Computed values

(2×1)-reconstructed Si(100) surface with each dimer atom capped by a single H, band of the C-C stretch of CH3 bonded to C (mixed with the N-C stretch of CH2 bonded to C and N; Si-N stretch of N bonded to two C and Si; the lower in wavenumber of 2 such; one mode per cell) at the reacting site after the step Si-H* + Hf(NEtMe)4 → Si-NEtMe* + HfH(NEtMe)3, 1.2 nm² cell
functional: rev-vdW-DF2
remark: not checked against measurements; the product may have lower forms
I$_{IR}$ per cell (E ⊥ surface): 14 km/mol

hydroxylated (101) face of α-cristobalite SiO$_2$ with 4.9 OH nm⁻² present as single silanols, band of the bend of OH bonded to Si (one mode per cell) at the reacting site after the step O-H* + HfCp(NMe2)3 → O-Hf(NMe2)3* + CpH, 1.6 nm² cell
functional: DFT-PBEsol
remark: not checked against measurements; the product may have lower forms; rough, from few k-points
I$_{IR}$ per cell (in-plane, x + y): 21 km/mol